Calculated properties

## clean 2×1-reconstructed Si(001) surface, band of the Si-H stretch of SiH bonded to Ge and two Si (one mode per cell) at the reacting site after the step SiH3CH3(g) → SiH2CH3* + H* (at the two atoms of one dimer (bare Si and bare Ge)), 2.4 nm² surface cell
rev-vdW-DF2 results
remark: the product may have lower forms
average length of the bonds undergoing the stretching vibration: 1.506 Å

## β-Si$_3$N$_4$(0001) with surface densities of 6.0 nm⁻² for NH$_2$ and 6.0 nm⁻² for NH, band of the N-H stretch of hydrogen-bonded NH2 bonded to Hf and Si (one mode per cell) at the reacting site after the step N-HfCl3* + NH3 → N-HfCl2(NH2)* + HCl (earlier: HfCl4 binds at N-H and loses Cl as HCl), 1.5 nm² surface cell
r2SCAN+rVV10 results
remark: the product may have lower forms
average length of the bonds undergoing the stretching vibration: 1.034 Å
longitudinal Cartesian force constant between the bonded atoms: 33.2 eV/Å²
H···N H-bond distance: 2.00 Å